DFT results

formula; space group; system; theory; remark; result
AuSb; P63/mmc, hexagonal; gold-197 Mössbauer spectra; DFT-r2SCAN; -; "quadrupole splitting (Au) -0.60 mm/s; field gradient Vzz (Au) -5.67 ×10²¹ V/m²; field gradient's asymmetry (Au) 0.00"
Fe3Ir; P2/m, monoclinic; iridium-193 Mössbauer spectra; DFT-r2SCAN; -; "quadrupole splitting (Ir) -0.95 mm/s; field gradient Vzz (Ir) -6.16 ×10²¹ V/m²; field gradient's asymmetry (Ir) 0.04"
MnCoRuGe; F-43m, cubic; -; r2SCAN + SOC; -; "magnetic anisotropy constant -0.55 MJ/m³; magnetic anisotropy energy -0.088 meV per magnetic atom"
Y4AuAl3; P4/mmm, tetragonal; gold-197 Mössbauer spectra; DFT-r2SCAN; -; "quadrupole splitting (Au) -0.38 mm/s; field gradient Vzz (Au) -3.56 ×10²¹ V/m²; field gradient's asymmetry (Au) 0.00"
Cu3AsO6; C2/c, monoclinic; -; DFT-r2SCAN; -; volume 10.1 Å³/atom
HgRh2Se4; Fd-3m, cubic; missing Rh atom (v(Rh)); DFT-HSE06; further charges may be stable; "transition level above valence band (+1/-1) 0.34 eV; transition level below conduction band (+1/-1) 0.61 eV; transition level above valence band (-1/-2) 0.57 eV; transition level below conduction band (-1/-2) 0.38 eV; transition level above valence band (-2/-3) 0.73 eV; transition level below conduction band (-2/-3) 0.22 eV"
Cs3AuCl; P21/m, monoclinic; -; r2SCAN+rVV10; -; "energy above hull 75 meV/atom; cohesive energy 2.49 eV/atom; states at Fermi level 0.12 per eV per atom; unenhanced Sommerfeld coefficient 1.40 mJ/(mol K²); density 3.87 g/cm³"
zincblende magnesium monosulfide; -; P incorporated on the S sublattice (P(S)), growth conditions giving the lowest defect formation energy; r2SCAN with HSE06 band edges; -; "formation energy with Fermi level at valence band top (charge +3) -0.70 eV; formation energy with Fermi level at valence band top (charge +2) 0.15 eV; formation energy with Fermi level at valence band top (charge +1) 0.66 eV"
Ti2CrPd9; P4/mmm; -; r2SCAN + SOC; -; "magnetic anisotropy constant 0.10 MJ/m³; magnetic anisotropy energy 0.12 meV per magnetic atom"
2H-tungsten(IV) sulfide; P63/mmc, hexagonal; Re incorporated on the W sublattice paired with N incorporated on the S sublattice (Re(W)–N(S)); DFT-HSE06; the donor level of Re_W is probably too deep; "binding energy (positive if they attract) (Fermi level at the valence band's top) 0.29 eV; binding energy (positive if they attract) (Fermi level at the conduction band's bottom) -0.07 eV"
RbSb2Po4; P-1, triclinic; H interstitial defect (H(i)); DD-RSH-CAM; further charges may be stable; "transition level above valence band (+1/-1) 0.38 eV; transition level below conduction band (+1/-1) 0.05 eV"
Rb4IrSbCl12; P4/mmm; -; r2SCAN+rVV10; -; "quadrupole coupling size (Ir) 124 MHz; highest NQR line (Ir) 62.0 MHz"
Ba2MgSi2O7; C2/c; O vacancy, site 8f at 0.2 0.16 0.77; r2SCAN with HSE06 band edges; further charges may be stable; "transition level above valence band (+2/0) 3.18 eV; transition level below conduction band (+2/0) 3.07 eV"
ordered Bi2Te1.5S1.5; R3m, rhombohedral; conduction electrons; HSE06 + SOC; -; "Seebeck coefficient at 900 K (doping 1e+18 per cm³) -20 μV/K; Seebeck coefficient at 900 K (doping 1e+19 per cm³) -40 μV/K"
Ca4AuZn3; Pmm2, orthorhombic; gold-197 Mössbauer spectra; DFT-r2SCAN; -; "quadrupole splitting (Au) 1.90 mm/s; field gradient Vzz (Au) 15.9 ×10²¹ V/m²; field gradient's asymmetry (Au) 0.89"
ordered Sn0.125Ge0.875Te; R3m, rhombohedral; Te-on-Sn antisite (Te(Sn)), growth conditions giving the lowest defect formation energy; r2SCAN+rVV10 with HSE06 band edges; -; "formation energy with Fermi level at valence band top (charge 0) 1.27 eV; formation energy with Fermi level at valence band top (charge -2) 1.36 eV"
VPd9Sn2; P4/mmm, tetragonal; -; r2SCAN + SOC; -; "orbital moments (spins along c, V) 0.000 μB; orbital moments (spins along a, V) 0.010 μB"
FeMo2O8(O2); P-1, triclinic; -; r2SCAN+rVV10 shifted to the HSE06 gap; -; "calculated onset above band gap 0.02 eV; onset of direct absorption at 10 per μm 2.74 eV; direct absorption at 589 nm 0.00 per μm; efficiency of an ideal solar cell 0.5 μm thick by direct absorption 8.8 %"
V2NiAl; P4/mmm, tetragonal; -; r2SCAN + SOC; -; "magnetic anisotropy constant 0.072 MJ/m³; magnetic anisotropy energy 0.012 meV per magnetic atom"
ScHfZn2; P4/mmm, tetragonal; -; DFT-r2SCAN; -; "states at Fermi level with spin-orbit coupling 0.62 per eV per atom; cohesive energy with spin-orbit coupling 3.56 eV/atom"
CaH2P2O7 (calcium dihydrogen pyrophosphate); C2/c, monoclinic; 600 K; DFT-r2SCAN; -; median free path (heat carriers) 11 nm
BeTa on an a-SiO2 substrate; -; -; DFT-r2SCAN; a learned potential made the glass; unrelaxed work of separation 2.100 J/m²
La2OsAgC; P4/mmm, tetragonal; -; DFT-r2SCAN; -; "field gradient Vzz (Os) -91.4 ×10²¹ V/m²; field gradient's asymmetry (Os) 0.00"
half-Heusler HfPdSn; F-43m; -; MS2; -; energy of formation -0.76 eV/atom
Ca2PdPt2; Immm; -; DFT-r2SCAN; -; "field gradient Vzz (Pt) 28.1 ×10²¹ V/m²; field gradient's asymmetry (Pt) 0.78"
LiO3 (lithium ozonide); Imm2, orthorhombic; -; DFT-r2SCAN; -; "rms displacement along one axis at 0 K (Li) 0.096 Å; rms displacement along one axis at 0 K (O) 0.068 Å"
Ca4MgAu; F-43m, cubic; -; DFT-r2SCAN; -; "field gradient Vzz (Au) 16.7 ×10²¹ V/m²; field gradient's asymmetry (Au) 0.00"
La2GdMg3Pt2Au; Amm2, orthorhombic; -; DFT-r2SCAN; -; "field gradient Vzz (Pt) 27.3 ×10²¹ V/m²; field gradient's asymmetry (Pt) 0.28; field gradient Vzz (Au) 7.03 ×10²¹ V/m²; field gradient's asymmetry (Au) 0.22"
Pt2AuZn2; P4/mbm, tetragonal; -; DFT-r2SCAN; -; "field gradient Vzz (Pt) -10.6 ×10²¹ V/m²; field gradient's asymmetry (Pt) 0.90; field gradient Vzz (Au) 7.50 ×10²¹ V/m²; field gradient's asymmetry (Au) 0.00; quadrupole coupling size (Au) 99.2 MHz; highest NQR line (Au) 49.6 MHz"
tetragonal tantalum arsenide (001)/cubic cadmium sulfide (110); -; -; r2SCAN+rVV10; this method failed a lab check: work of separation; work of separation 0.41 J/m²
MgPt2Ge; Cmcm, orthorhombic; -; DFT-r2SCAN; -; "field gradient Vzz (Pt) 16.9 ×10²¹ V/m²; field gradient's asymmetry (Pt) 0.65"
CaGa2As2; P63/mmc, hexagonal; -; r2SCAN + SOC; The undoped crystal's own electrons and holes change the coefficient by 10 μV/K or more up to 10¹⁸ per cm³ at 600 K and up to 10¹⁹ at 900 K, and the second set's often at heavier doping and lower temperature too. Those values hang on the gap, and on giving electrons and holes the same relaxation time. r2SCAN usually makes a gap too narrow. HSE06 gives these bands a gap of 0.47 eV; undoped Seebeck coefficient (900 K) 2 μV/K